DFT results

formula  space group  case  theory  remark  result
tetragonal LaN2Rh2Sr  P-4m2  neutral N vacancy, 24-atom cell  r2SCAN meta-GGA  -  density of states within about 0.4 eV of the Fermi energy 0.568 states/eV per atom
Pt2CuZn  P4/mmm  neutral Pt vacancy, 32-atom cell  vdW-DF-cx  -  density of states within about 0.4 eV of the Fermi energy 0.537 states/eV per atom
tetragonal CaIr2Zn4  I4/mmm  neutral Ca vacancy, 28-atom cell  r2SCAN meta-GGA  -  density of states within about 0.4 eV of the Fermi energy 0.512 states/eV per atom
tetragonal CoTe  P4/nmm  Cl atom occupying a Te lattice site, 1 in 16  r2SCAN+rVV10  -  density of states within about 0.4 eV of the Fermi energy 0.857 states/eV per atom
monoclinic Hf2N4ScZr  P2/m  C atom occupying a N lattice site (next to 3 Hf, 1 Sc and 2 Zr), 1 in 16  DFT (PBEsol)  -  density of states within about 0.4 eV of the Fermi energy 0.275 states/eV per atom
tetragonal MnPPd  P4/nmm  neutral Mn vacancy, 24-atom cell  r2SCAN meta-GGA  -  density of states within about 0.4 eV of the Fermi energy 0.444 states/eV per atom; degree of spin polarisation around EF -26.75 %; total magnetization of the cell 14.41 μB; maximum local spin moment 2.429 μB
trigonal C5Nb2Si2Zr  P3m1  Al atom occupying a Si lattice site (site 2 of 2), 1 in 8  DFT (PBEsol)  -  density of states within about 0.4 eV of the Fermi energy 0.274 states/eV per atom
trigonal Hf5Se9Te  P3m1  Cl atom occupying a Se lattice site (site 1 of 9), 1 in 27  r2SCAN meta-GGA  -  density of states within about 0.4 eV of the Fermi energy 0.214 states/eV per atom
tetragonal GaLa2Zn7  P-4m2  neutral Zn vacancy (site 4 of 5), 30-atom cell  optPBE-vdW  -  density of states within about 0.4 eV of the Fermi energy 0.646 states/eV per atom
Ta4AlB10  P6/mmm  Nb substituting for Ta (site 1 of 2), 8.33% Nb  v2-sregTM  -  density of states within about 0.4 eV of the Fermi energy 0.254 states/eV per atom
PtBi2Se  R-3m  neutral Se vacancy, 28-atom cell  AM05  -  density of states within about 0.4 eV of the Fermi energy 0.499 states/eV per atom
cubic CMg2OSc6  Fm-3m  neutral C vacancy, 40-atom cell  HSE06 hybrid DFT  doubtful: the average over energy may be far from the value at the Fermi level itself, and can even change the other way  density of states within about 0.4 eV of the Fermi energy 0.491 states/eV per atom
monoclinic AgAl6NiRu2  C2  Hg atom occupying an Al lattice site (site 4 of 6), 1 in 18  BEEF-vdW  -  density of states within about 0.4 eV of the Fermi energy 0.255 states/eV per atom
monoclinic AsBi2In2Sr2  C2/m  neutral In vacancy, 28-atom cell  HSE06 hybrid DFT  -  density of states within about 0.4 eV of the Fermi energy 0.278 states/eV per atom
hexagonal La3NiPt2Zn3  P-62m  neutral Pt interstitial, 27-atom cell  r2SCAN+rVV10+SOC  -  density of states within about 0.4 eV of the Fermi energy 0.585 states/eV per atom
cubic CuTa3  Pm-3n  neutral Cu vacancy, 32-atom cell  r2SCAN meta-GGA  -  density of states within about 0.4 eV of the Fermi energy 1.093 states/eV per atom
cubic Ta  Im-3m  substitutional Y, 6.25% Y  HSE06 hybrid DFT  -  density of states within about 0.4 eV of the Fermi energy 1.085 states/eV per atom
hexagonal CoSn2Zr6  P-62m  neutral Co-on-Sn antisite defect, 27-atom cell  DFT-LDA  -  density of states within about 0.4 eV of the Fermi energy 1.124 states/eV per atom
hexagonal Co3Si  P63/mmc  vanadium atom occupying a Si lattice site, 1 in 6  optB88-vdW  -  density of states within about 0.4 eV of the Fermi energy 1.261 states/eV per atom
monoclinic B2Ba2CaPt7  C2/m  neutral B vacancy, 36-atom cell  BEEF-vdW  -  density of states within about 0.4 eV of the Fermi energy 0.314 states/eV per atom
monoclinic AuOP2Y2  C2/m  Cl atom occupying an O lattice site, 1 in 6  DFT (PBEsol)  -  density of states within about 0.4 eV of the Fermi energy 0.165 states/eV per atom
tetragonal Ge3La2MgNi4  P-4m2  -  DFT (PBEsol)  -  density of states within about 0.4 eV of the Fermi energy 0.719 states/eV per atom
orthorhombic CaCu2O3  Pmmn  Sc atom occupying a Cu lattice site, 6.25% Sc  r2SCAN meta-GGA  -  density of states within about 0.4 eV of the Fermi energy 0.306 states/eV per atom
monoclinic Cu7Ni  P2/m  neutral Ni vacancy, 32-atom cell  vdW-DF-C09  -  density of states within about 0.4 eV of the Fermi energy 0.417 states/eV per atom